Simulation summary

Crystal & Symmetry & Functional & Result & measured \\
\hline
BN: monolayer hexagonal BN with 1 O added, and 2 B and 1 N removed, structure 3ce7f5 & - & our DFT code (PBEsol) & energy relative to the starting structure 0.76 eV & - \\
orthorhombic ScOCl (scandium oxychloride) & Pmmn, No. 59 & r2SCAN & heat of formation -3.27 eV atom⁻¹ & formation enthalpy -957.3 kJ/mol (298 K) \\
KN3 & R-3m & r2SCAN+rVV10 & calculated lowest direct bandgap 4.88 eV & - \\
C point defect in the GaN host & - & VASP (PBE+U) & E$_{t}$ − E$_{v}$ 0.8810 eV; nonradiative hole capture barrier 0.205 eV; log10 of the hole-capture rate coefficient -6.81 cm³/s; temperature of the DLTS peak maximum 402 K & - \\
HO–Si–Si(NH)–F dimers & - & PBE & strain and crowding energy E$_{strain}$+crowding 0.95 eV per dimer & - \\
tetragonal Ta$_{2}$Si (ditantalum silicide) & I4/mcm, No. 140 & r2SCAN+rVV10 & magnetic moment 0.00 μ_B/atom & - \\
tetragonal Ca$_{5}$GePd$_{2}$ & I4/mcm, No. 140 & r2SCAN & volumetric mass density 3.81 g/cm^3; energy above the lowest-energy combination of other phases 29 meV per atom; cohesive energy per atom 3.44 eV atom⁻¹; electronic density of states at the Fermi level N(E$_{F}$) 0.51 per eV per atom & - \\
Li2BaI4 & Pnma & r2SCAN+rVV10 & heat of formation -1.66 eV atom⁻¹ & - \\